DFT results

CaZn3O4 (space group #38) by PBEsol => electron effective mass 0.23 m_e
Cd5S3Se2 (space group #160) by r²SCAN => electron effective mass 0.13 m_e
AuInF4 (space group #65) by r2SCAN+D3(BJ)-ATM => electron effective mass 0.55 m_e
InBN2 (space group #156) by PBE => electron effective mass 0.18 m_e